Simulation summary

a mean-field microkinetic model on r²SCAN+rVV10//rev-vdW-DF2 (worse than guessing on published processes) run on W deposition on an W(110) substrate by thermal ALD with sequential exposures to W(C6H6)2 and then CH3CH(CH3)OH, doses: 10 Pa for 2 s then 100 Pa for 10 s, with 5 s purges (remark: this model missed its lab check; the model has no sink for the precursor's carbon, so any that stays limits growth; no growth of W, with solid WC favoured; that may be false, as this functional puts deposition too far uphill) finished: net growth per cycle of tungsten at a deposition temperature of 300 °C = 0.00 atoms/nm², net growth per cycle of tungsten at a deposition temperature of 400 °C = 0.00 atoms/nm²
LAK on r²SCAN geometries run on amorphous In-Ga mixed oxide with a molar In-to-Ga ratio of 1:5, O atom (bonded to 3 Ga; 3.06 Å from the defect) (the lower in coupling of 2 such) at an O vacancy (charge 0; the missing O was bonded to 1 In and 2 Ga; nearest metals In at 1.8 Å, Ga at 1.8 Å, Ga at 3.0 Å, Ga at 3.1 Å and Ga at 3.5 Å) (remark: such values missed their lab check; a learned potential made the glass) finished: ¹⁷O quadrupolar coupling constant C_Q = 4.10 MHz
r²SCAN ΔSCF run on amorphous In-Ga-Zn-O (In:Ga:Zn = 1:3:2), Ga atom (neighbours O at 1.82, 1.85 and 1.85 Å; H at 1.67 Å; nearest metal Ga at 2.98 Å; 1.67 Å from the defect) at an O vacancy holding one H (charge +1; as H on metal; the missing O was bonded to 3 Ga; nearest metals Ga at 1.8 Å, Ga at 1.8 Å, Ga at 3.3 Å, Ga at 3.4 Å and Ga at 3.4 Å) (remark: not checked against measurements; a learned potential made the glass; without the cell's charged background, about 0.2 eV higher per unit of positive charge) finished: XPS chemical shift ΔEb of the Ga 2p level relative to its mean in the defect-free film = 0.62 eV
DFT (r2SCAN) run on molybdenum phosphide (P-6m2), N_i center, preferred site, N with 1 P and 3 Mo as neighbors, host P displaced from regular lattice positions, NH3 as N source and H2 as by-product (remark: not checked against measurements) finished: solution energy without ZPE correction = 3.48 eV, solution energy E_sol including zero-point energy = 3.09 eV
DFT (r2SCAN) run on alpha-quartz germanium oxide (P3121), (Hf_Ge–P_Ge) defect complex, lowest formation energy configuration for each q (remark: not checked against measurements) finished: P_min (q = +1, EF at VBM), lowest principal value of the elastic dipole tensor Pij (P > 0 for expansion) = -1.9 eV, middle eigenvalue of the elastic dipole tensor, charge state +1, EF at the valence band maximum (positive for lattice expansion) = 2.6 eV, most positive principal value of the elastic dipole tensor for charge state +1, Fermi level pinned at the VBM (positive for an expansive defect) = 5.5 eV
ωB97M-V//ωB97X-D3(BJ) run on intermediate of the gas-phase oxidative addition TaHCp2 + GeH4 → TaH2(GeH3)Cp2, 2S + 1 = 3, old and new bonds coexisting (remark: not checked against measurements; strong spin-orbit coupling is left out) finished: enthalpy relative to the separated reactants at 298 K = 87.4 kJ/mol
PBE0-D3(BJ)/SMD//B3LYP-D4 run on aqueous Si(OH)3-OSiH3 + OH⁻ reaction (Si–O cleavage, SiO2 cluster model), associative attack at 1 molar etchant, with 6 more water molecules included explicitly (remark: this method missed its lab check) finished: Δ‡G at 25 °C (greatest increase from the reactants or any preceding local minimum) = 60.1 kJ/mol, log10 of the per-bond transition state theory rate in s⁻¹ at 25 °C in 1 M etchant = 2.3
r²SCAN on HSE06 geometries run on HfO2 (Pca21), Sr on Hf's site next to Ta on Hf's site, charge 0, spin 1/2, about C1 symmetry, nucleus: Hf with 7 O at 2.02 to 2.25 Å, 2.08 Å from the atom with the most spin (remark: this charge is never the stable one; the electron may be partly the host's own; the isotropic part lacks core polarization) finished: ¹⁷⁷Hf isotropic hyperfine parameter a_iso = -22.7 MHz, axial part (A∥ − A_iso)/2 of the ¹⁷⁷Hf hyperfine tensor = -0.80 MHz
one-shot HSE06 on r²SCAN+rVV10 orbitals and geometries run on a free-standing (110) film of 4 cation layers cut from α-PbO2-type (Pbcn) TiO2, indexed on a 4.5 × 5.5 × 4.9 Å cell, with 3 H2O taken up on each face per 35 Å² cell (remark: this method missed its lab check; some molecules are loosely bound and turn easily; sensitive to the arrangement of H; the k-mesh can miss a band edge) finished: ionisation energy from the bulk band edge (face with the higher vacuum level) = 7.91 eV, ionization energy from the bulk VBM at the surface with the lower vacuum level = 7.51 eV
rev-vdW-DF2 run on a bilayer of ZrSSe (S-Zr-Se from the bottom) on ZrSSe (Se-Zr-S from the bottom) in AcB AcB stacking, sites lettered from the bottom, anions in capitals (remark: not checked against measurements; sensitive to the choice of valence shells) finished: energy relative to the AcB CbA stacking = -28.24 meV per unit cell, distance from the top atomic plane of the lower layer to the bottom atomic plane of the upper layer = 2.923 angstrom
r²SCAN+rVV10 run on W adatom on a free-standing 1T-HfS2 monolayer containing a single top-layer S vacancy (remark: not checked against measurements; assumes that the spin changes freely) finished: activation energy for penetration of the sheet from its lowest-energy site = 2.36 eV
r²SCAN+rVV10 run on single adatom of Co at a step of type A (square microfacet) on Pd(111) (remark: this method missed its lab check on barriers; the adatom is metastable, as it's lower once it enters or rearranges the surface; the slab's magnetism may be an artefact) finished: Ea for hopping on the upper terrace = 0.118 eV, step-edge diffusion barrier (hopping along the step's foot) = 0.505 eV, barrier for adatom descent by rolling over the step edge, from the upper-edge site = 0.548 eV, additional step-edge barrier for hopping down, taken as descent saddle energy minus terrace saddle energy = 0.564 eV, Ea for step descent by exchange (initial state at the upper step edge) = 0.160 eV, saddle-point energy for step descent by exchange relative to the terrace-diffusion saddle point = 0.176 eV
ωB97M-V//r²SCAN+rVV10 run on HNMe2 adsorbed on AlN(0001), with OH on three in four of the top Al atoms and H2O on the rest, coverage 1.00 per nm², reacted: C2H8N (with H from the surface, unbound) (remark: not checked against measurements; the slab has an unscreened polarization field; the surface is metastable, as it has a lower form; other products may be lower) finished: reaction energy for chemisorption from the gas, with reaction at the surface (negative = exothermic) = -1.08 eV
r²SCAN+rVV10 on rev-vdW-DF2 geometries run on Al(111) (clean surface), ordered monolayer of the thiol C11H24S (R-SH → RS* + ½ H2, R = undecyl), coverage 4.15 molecules nm⁻², 2 per surface cell (remark: this kind of calculation missed its lab check; such changes were mostly too negative; a thicker slab binds a little more weakly) finished: work function change upon coating = -0.91 eV
ωB97M-V/C-PCM//B3LYP-D4 run on Si–O bond cleavage in the silicon oxynitride cluster model Si(NH2)3-OSiH3 by H2PO4⁻ in aqueous solution, associative attack at 1 molar etchant, with 3 more water molecules included explicitly (remark: this method missed its lab check) finished: Gibbs energy of the Si–O bond-forming transition state TS4 referenced to infinitely separated reactants at 25 °C = 68.8 kJ/mol, ΔG of adduct intermediate IM4 with respect to the separate reactants at 25 °C = -49.8 kJ/mol, ΔG(TS5) vs. separated reactants (H transfer, 25 °C) = 1.4 kJ/mol, Gibbs free energy of the fifth intermediate (adduct) relative to the separated reactants at 25 °C = -20.3 kJ/mol, Gibbs energy of the sixth transition state relative to the separated reactants (Si-O breaks and H transfer, 25 °C) = 45.0 kJ/mol, Gibbs energy ΔG of the post-reactive complex relative to the reactants at infinite separation (25 °C) = -23.2 kJ/mol
HSE06+D3(BJ) run on S vacancy near the interface of amorphous HfO2 on monolayer WS2, z = 1.5 Å into the ML WS2 from interface 2, site with 3 W nearest neighbours (remark: one site in one model; this method missed its lab check) finished: configuration coordinate displacement ΔQ for the 0/-1 transition = 2.1 amu^½ Å